First-principles data

CCCHC(O)CO(ads) → CCCHCO(ads) + CO(ads) on Rh(100); harmonic transition-state theory on rev-vdW-DF2 (remark: this method missed its lab check on barriers); 200 °C forward rate constant, log10(k/s⁻¹): 11.0; 300 °C forward rate constant, log10(k/s⁻¹): 11.5; 400 °C forward rate constant, log10(k/s⁻¹): 11.8; log10 of the site-normalized backward rate constant in s⁻¹ at unit coverages, 300 °C: 1.2
the reaction MoHCp(CO)3* → MoH(cyclo[CCHCHCHCH])(CO)3* + H* on Mo(110) precovered with 11.4 O per nm², 1.75 nm² cell; harmonic transition-state theory on rev-vdW-DF2 (remark: this method missed its lab check on clean surfaces' barriers; a bond is so stretched that an adsorbate may be little more than its pieces; it may split as it lands; the layer has a lower arrangement that the search missed; the barrier may be far too high, as the path may not begin at the reactant's lowest pose; may be too fast, as any rise to the separated fragments isn't counted); 200 °C forward rate constant, log10(k/s⁻¹): -10.9; 300 °C forward rate constant, log10(k/s⁻¹): -6.8; 400 °C forward rate constant, log10(k/s⁻¹): -3.9
EtCp–SiI<sub>2</sub> bond breaking, cyclo[C(CH<sub>2</sub>CH<sub>3</sub>)(SiI<sub>2</sub>)CHCHCHCH]* → (EtCp)* + SiI<sub>2</sub>*, on Ni/Si-terminated NiSi (010) (lattice parameters b < a < c); harmonic transition-state theory on r2SCAN+rVV10//rev-vdW-DF2 (remark: the same calculation in rev-vdW-DF2 missed its lab check on barriers; a lower path, on which other bonds change too, may exist; only an estimate, as no saddle converged); 200 °C forward rate constant, log10(k/s⁻¹): -1.5; 300 °C forward rate constant, log10(k/s⁻¹): 1.2; 400 °C forward rate constant, log10(k/s⁻¹): 3.2; log10 of the site-normalized backward rate constant in s⁻¹ at unit coverages, 300 °C: -4.1
conversion of adsorbed Ru(acac)3 into adsorbed Ru(CH<sub>3</sub>C(O)CHC(CH<sub>2</sub>)O)(acac)2 plus adsorbed H on Ru(10-15) covered beforehand with 1.2 acac per nm², 1.69 nm² cell, acac: acetylacetonate; harmonic transition-state theory on rev-vdW-DF2 (remark: this method missed its lab check on clean surfaces' barriers; may be too fast, as any rise to the separated fragments isn't counted); 200 °C forward rate constant, log10(k/s⁻¹): 11.1; 300 °C forward rate constant, log10(k/s⁻¹): 11.4; 400 °C forward rate constant, log10(k/s⁻¹): 11.6; common logarithm of the reaction probability per surface collision from the gas phase at 300 °C, layer blocking not included: 0.0
the reaction Ir(C2H4)2(acac)* → Ir(CH3C(O)CC(CH3)O)(C2H4)2* + H* on Ir(211) precovered with 7.7 NH per nm², 1.82 nm² cell, acac: acetylacetonate; harmonic transition-state theory on optB88-vdW//rev-vdW-DF2 (remark: the same calculation in rev-vdW-DF2 missed its lab check on clean surfaces' barriers; the barrier may be far too high, as the path may not begin at the reactant's lowest pose; may be too fast, as any rise to the separated fragments isn't counted); 200 °C forward rate constant, log10(k/s⁻¹): -8.9; 300 °C forward rate constant, log10(k/s⁻¹): -5.3; 400 °C forward rate constant, log10(k/s⁻¹): -2.8; common logarithm of the reaction probability per surface collision from the gas phase at 300 °C, layer blocking not included: -9.6
Al(N(CH<sub>3</sub>)<sub>2</sub>)3(ads) → Al(N(CH<sub>3</sub>)<sub>2</sub>)2(ads) + N(CH<sub>3</sub>)<sub>2</sub>(ads) on NiAl(110) (Al/Ni termination) precovered with 3.7 PF<sub>3</sub> per nm², 1.64 nm² cell; harmonic transition-state theory on optB88-vdW//rev-vdW-DF2 (remark: the same calculation in rev-vdW-DF2 missed its lab check on clean surfaces' barriers; the layer rearranges into a higher form than its reference, and a lower one may exist; may be too fast, as any rise to the separated fragments isn't counted); 200 °C forward rate constant, log10(k/s⁻¹): 3.5; 300 °C forward rate constant, log10(k/s⁻¹): 5.2; 400 °C forward rate constant, log10(k/s⁻¹): 6.4
CH<sub>2</sub>CH(ads) → CH<sub>2</sub>(ads) + CH(ads) on mixed-terminated (Al/Ru) RuAl(110); harmonic transition-state theory on RPBE//rev-vdW-DF2; 200 °C forward rate constant, log10(k/s⁻¹): 1.7; 300 °C forward rate constant, log10(k/s⁻¹): 3.7; 400 °C forward rate constant, log10(k/s⁻¹): 5.2; log10 of the site-normalized backward rate constant in s⁻¹ at unit coverages, 300 °C: 1.4